{"formula": "IrSb2", "sg": "P21/c", "case": "temperature: 600", "xc": "Boltzmann equation in the hybrid HSE06", "average lattice thermal conductivity at 600 K from the Boltzmann transport equation (HSE06) [W m-1 K-1]": 10.50, "phonon thermal conductivity κph in the direction where it is lowest, from the Boltzmann equation with HSE06 at 600 K [W m-1 K-1]": 9.16, "ratio of maximum to minimum directional lattice thermal conductivity at 600 K from the Boltzmann transport equation with HSE06": 1.24, "mean relative phonon linewidth at 600 K (BTE, HSE06) [%]": 0.50, "relative weight of the Wigner coherence term in κ_lat at 600 K (BTE with the HSE06 hybrid functional) [%]": 1.07}
{"formula": "huntite-type B₄Fe₃LaO₁₂", "case": "temperature: 600", "xc": "Boltzmann equation in the hybrid HSE06", "remark": "without scattering by spins", "average lattice thermal conductivity at 600 K from the Boltzmann transport equation (HSE06) [W m-1 K-1]": 2.29, "phonon thermal conductivity κph in the direction where it is lowest, from the Boltzmann equation with HSE06 at 600 K [W m-1 K-1]": 2.07, "ratio of maximum to minimum directional lattice thermal conductivity at 600 K from the Boltzmann transport equation with HSE06": 1.16}
{"formula": "scheelite-type GeO₄Zr", "case": "temperature: 600", "xc": "Boltzmann equation in the hybrid HSE06", "average lattice thermal conductivity at 600 K from the Boltzmann transport equation (HSE06) [W m-1 K-1]": 6.65, "phonon thermal conductivity κph in the direction where it is lowest, from the Boltzmann equation with HSE06 at 600 K [W m-1 K-1]": 4.92, "ratio of maximum to minimum directional lattice thermal conductivity at 600 K from the Boltzmann transport equation with HSE06": 1.53, "mean relative phonon linewidth at 600 K (BTE, HSE06) [%]": 2.48, "relative weight of the Wigner coherence term in κ_lat at 600 K (BTE with the HSE06 hybrid functional) [%]": 10.02}